monoclinic Ca4Al2Si2O11 in C2 by r2SCAN -> bulk modulus 153 GPa